Computed values

Calculations on GaGeP [P3m1] with LDA yield a hole conductivity effective mass (directional harmonic mean) of 0.125 m0.
With PET-MAD-S 1.6 (machine-learned potential), we obtain for TaVCN [P-3m1, no. 164] (remark: without LO-TO splitting) an ω_max(Γ) of 649 cm^-1.
With PBEsol, we obtain for pyrochlore Lu₂V₂O₇ (-2.4% axial strain in the [110] direction) a volume per atom of 10.8 A^3/atom.
With r2SCAN+SOC, we obtain for CaCuAgIn [F-43m, no. 216] an enthalpy of formation of -0.21 eV per atom.
Calculations on Mn₅NiSn₂N₂ [I4/mmm, no. 139] with PBEsol (remark: doubtful) yield a volume per atom of 11.5 A^3/atom.
With PET-OMAD-S (machine-learned potential), we obtain for Al3N2P [P3m1] a bulk modulus B of 135 GPa.
With PBEsol, we obtain for titanium mononitride (TiN) (biaxially strained by +2% in the (111) plane) a lowest zone-center optical phonon frequency (negative if imaginary) of 500.1 cm^-1.
Calculations on Al₂STe₂ [I4₁md, no. 109] with HSE06 yield an enthalpy of formation of -0.70 eV per atom.
Calculations on W₅Ru₃ [Pm, no. 6] with HSE06 yield an electronic DOS in a window of about ±0.2 eV centered on the Fermi energy of 0.539 states/eV per atom.
Calculations on FrCsPtH₂ [Cmcm, no. 63] with PBEsol yield an electron effective mass of 0.34 m0.
Calculations on SiNH6F [R3m] with rVV10 yield a volume per atom of 10.3 A^3/atom.
With PBEsol, we obtain for ordered CdS₀.₂₅Se₀.₅Te₀.₂₅ [P-4m2, no. 115] an enthalpy of formation of -0.52 eV per atom.